1. amorphous Ga-Zn-O with Ga:Zn = 1:1, O atom (neighbours Ga at 1.78 Å (which has 3 O), Ga at 1.82 Å (4 O); 2.78 Å from the defect) at an O vacancy holding two H (charge +1; as H2; the missing O was bonded to 2 Ga and 2 Zn; nearest metals Ga at 1.9 Å, Zn at 2.4 Å, Zn at 3.0 Å, Zn at 3.0 Å and Ga at 3.1 Å): r2SCAN meta-GGA (remark: not checked against measurements; a learned potential made the glass; this form is never the stable one in HSE06) isotropic ¹⁷O hyperfine coupling -49.4 MHz, principal ¹⁷O hyperfine value (smallest in size) -39.3 MHz, principal ¹⁷O hyperfine value (middle in size) -39.9 MHz, principal ¹⁷O hyperfine value (largest in size) -68.9 MHz
2. amorphous In-Ga-O with In:Ga = 1:2, O atom (neighbours Ga at 1.86 Å (which has 4 O), Ga at 1.93 Å (5 O), Ga at 1.95 Å (3 O); 4.97 Å from the defect) at an O vacancy (charge +1; the missing O was bonded to 1 In and 2 Ga; nearest metals Ga at 1.7 Å, In at 1.9 Å, Ga at 2.3 Å, In at 2.7 Å and Ga at 3.5 Å): HSE06 on r2SCAN geometries (remark: not checked against measurements; a learned potential made the glass; this form is never the stable one in HSE06) isotropic ¹⁷O hyperfine coupling -68.0 MHz, principal ¹⁷O hyperfine value (smallest in size) -56.8 MHz, principal ¹⁷O hyperfine value (middle in size) -57.1 MHz, principal ¹⁷O hyperfine value (largest in size) -90.2 MHz
3. amorphous Ga-Zn-O with Ga:Zn = 1:5, O atom (neighbours Ga at 1.84 Å (which has 3 O), Zn at 1.92 Å (3 O), Zn at 1.94 Å (4 O); 2.8 Å from the defect) at an O vacancy (charge +1; the missing O was bonded to 1 Ga and 3 Zn; nearest metals Ga at 1.8 Å, Zn at 2.3 Å, Zn at 2.3 Å, Zn at 2.4 Å and Zn at 3.5 Å): r2SCAN meta-GGA (remark: not checked against measurements; a learned potential made the glass; this form is never the stable one in HSE06) isotropic ¹⁷O hyperfine coupling -47.8 MHz, principal ¹⁷O hyperfine value (smallest in size) -28.2 MHz, principal ¹⁷O hyperfine value (middle in size) -28.5 MHz, principal ¹⁷O hyperfine value (largest in size) -86.9 MHz
4. amorphous In-Zn-O with In:Zn = 1:3, O atom (neighbours Zn at 1.98 Å (which has 3 O), Zn at 2.06 Å (4 O), In at 2.16 Å (5 O), Zn at 2.21 Å (4 O); 1.69 Å from the defect) at an O vacancy (charge +1; the missing O was bonded to 1 In and 3 Zn; nearest metals Zn at 1.6 Å, In at 2.1 Å, Zn at 2.1 Å, Zn at 2.5 Å and Zn at 3.1 Å): r2SCAN meta-GGA (remark: not checked against measurements; a learned potential made the glass; it may ionize in a larger cell; this form is never the stable one in HSE06) isotropic ¹⁷O hyperfine coupling -67.5 MHz, principal ¹⁷O hyperfine value (smallest in size) -58.1 MHz, principal ¹⁷O hyperfine value (middle in size) -58.6 MHz, principal ¹⁷O hyperfine value (largest in size) -85.7 MHz
5. amorphous InGaZnO4 of low density (5.24 g/cm³), O atom (neighbours Ga at 1.86 Å (which has 3 O), Ga at 1.88 Å (4 O), In at 2.08 Å (5 O); 2.97 Å from the defect) at an O vacancy (charge +1; the missing O was bonded to 2 In and 1 Ga; nearest metals Ga at 1.8 Å, In at 2.3 Å, In at 2.4 Å, Ga at 3.2 Å and In at 3.4 Å): LAK on r2SCAN geometries (remark: not checked against measurements; a learned potential made the glass; this form is never the stable one in HSE06) isotropic ¹⁷O hyperfine coupling -43.5 MHz, principal ¹⁷O hyperfine value (smallest in size) -35.3 MHz, principal ¹⁷O hyperfine value (middle in size) -35.4 MHz, principal ¹⁷O hyperfine value (largest in size) -59.7 MHz
6. amorphous In-Ga oxide (In:Ga = 1:1), O atom (neighbours Ga at 1.84 Å (which has 4 O), In at 2.05 Å (3 O), In at 2.19 Å (5 O); 1.9 Å from the defect) at an O vacancy holding one H (charge 0; as H on metal; the missing O was bonded to 3 In and 1 Ga; nearest metals In at 1.6 Å, Ga at 2.2 Å, In at 2.3 Å, In at 3.3 Å and Ga at 3.6 Å): LAK on r2SCAN geometries (remark: not checked against measurements; a learned potential made the glass; this form is never the stable one in HSE06) isotropic ¹⁷O hyperfine coupling -39.4 MHz, principal ¹⁷O hyperfine value (smallest in size) -25.7 MHz, principal ¹⁷O hyperfine value (middle in size) -25.8 MHz, principal ¹⁷O hyperfine value (largest in size) -66.7 MHz
7. amorphous indium gallium zinc oxide with an atomic ratio of In:Ga:Zn = 3:2:1, O atom (neighbours Ga at 1.86 Å (which has 3 O), In at 2.05 Å (6 O), In at 2.26 Å (6 O); 3.06 Å from the defect) at an O vacancy holding two H (charge +1; as H2; the missing O was bonded to 2 In, 1 Ga and 1 Zn; nearest metals Ga at 2.0 Å, Zn at 2.6 Å, In at 2.8 Å, In at 3.1 Å and In at 3.6 Å): LAK on r2SCAN geometries (remark: not checked against measurements; a learned potential made the glass; it may ionize in a larger cell; this form is never the stable one in HSE06) isotropic ¹⁷O hyperfine coupling -74.2 MHz, principal ¹⁷O hyperfine value (smallest in size) -64.0 MHz, principal ¹⁷O hyperfine value (middle in size) -64.8 MHz, principal ¹⁷O hyperfine value (largest in size) -93.7 MHz
8. amorphous Ga-Zn-O with Ga:Zn = 1:2, O atom (neighbours Ga at 1.87 Å (which has 3 O), Zn at 1.94 Å (4 O), Zn at 1.98 Å (4 O), Zn at 2.21 Å (4 O); 3.04 Å from the defect) at an O vacancy (charge +1; the missing O was bonded to 2 Ga and 1 Zn; nearest metals Ga at 1.7 Å, Zn at 1.9 Å, Zn at 2.5 Å, Ga at 3.2 Å and Zn at 3.6 Å): HSE06 on r2SCAN geometries (remark: not checked against measurements; a learned potential made the glass; this form is never the stable one in HSE06) isotropic ¹⁷O hyperfine coupling -41.8 MHz, principal ¹⁷O hyperfine value (smallest in size) -31.3 MHz, principal ¹⁷O hyperfine value (middle in size) -31.6 MHz, principal ¹⁷O hyperfine value (largest in size) -62.5 MHz
9. amorphous In-Ga-O with In:Ga = 2:1, O atom (neighbours Ga at 1.87 Å (which has 4 O), In at 2.10 Å (3 O), In at 2.22 Å (6 O), In at 2.56 Å (6 O); 4.02 Å from the defect) at an O vacancy holding one H (charge 0; as H on metal; the missing O was bonded to 2 In and 2 Ga; nearest metals Ga at 1.9 Å, Ga at 2.1 Å, In at 2.2 Å, In at 2.6 Å and Ga at 3.4 Å): LAK on r2SCAN geometries (remark: not checked against measurements; a learned potential made the glass; it may ionize in a larger cell; this form is never the stable one in HSE06) isotropic ¹⁷O hyperfine coupling -44.9 MHz, principal ¹⁷O hyperfine value (smallest in size) -36.1 MHz, principal ¹⁷O hyperfine value (middle in size) -36.4 MHz, principal ¹⁷O hyperfine value (largest in size) -62.2 MHz
10. amorphous In-Ga-Zn oxide (In:Ga:Zn = 2:1:3), O atom (neighbours Zn at 1.94 Å (which has 3 O), Zn at 2.02 Å (4 O), Zn at 2.16 Å (5 O), In at 2.24 Å (6 O); 2.77 Å from the defect) at interstitial H (charge 0; as H on metal; nearest metals Zn at 1.7 Å, Zn at 1.7 Å, Zn at 2.6 Å, Zn at 2.8 Å and Zn at 3.1 Å): r2SCAN meta-GGA (remark: a learned potential made the glass; this form is never the stable one in HSE06) isotropic ¹⁷O hyperfine coupling -14.8 MHz, principal ¹⁷O hyperfine value (smallest in size) 6.2 MHz, principal ¹⁷O hyperfine value (middle in size) 6.6 MHz, principal ¹⁷O hyperfine value (largest in size) -57.3 MHz
11. amorphous indium gallium zinc oxide with an atomic ratio of In:Ga:Zn = 1:1:4, O atom (neighbours Ga at 1.83 Å (which has 4 O), Zn at 1.95 Å (4 O), Zn at 2.11 Å (5 O); 2.41 Å from the defect) with the most spin in its sphere at interstitial H (charge 0; as H on metal; nearest metals Zn at 1.7 Å, Zn at 1.8 Å, Ga at 3.1 Å, Ga at 3.2 Å and Zn at 3.7 Å): LAK on r2SCAN geometries (remark: a learned potential made the glass; the structure isn't a minimum in HSE06; this form is never the stable one in HSE06) isotropic ¹⁷O hyperfine coupling -44.0 MHz, principal ¹⁷O hyperfine value (smallest in size) -11.0 MHz, principal ¹⁷O hyperfine value (middle in size) -12.0 MHz, principal ¹⁷O hyperfine value (largest in size) -110 MHz
12. amorphous indium gallium zinc oxide with an atomic ratio of In:Ga:Zn = 1:3:2, O atom (neighbours Ga at 1.86 Å (which has 3 O), Ga at 1.91 Å (4 O), In at 2.11 Å (5 O); 2.32 Å from the defect) at an O vacancy (charge +1; the missing O was bonded to 1 In, 1 Ga and 1 Zn; nearest metals Ga at 1.7 Å, Zn at 2.0 Å, In at 2.5 Å, Ga at 3.1 Å and In at 3.5 Å): LAK on r2SCAN geometries (remark: not checked against measurements; a learned potential made the glass; this form is never the stable one in HSE06) isotropic ¹⁷O hyperfine coupling -68.6 MHz, principal ¹⁷O hyperfine value (smallest in size) -59.2 MHz, principal ¹⁷O hyperfine value (middle in size) -59.7 MHz, principal ¹⁷O hyperfine value (largest in size) -86.9 MHz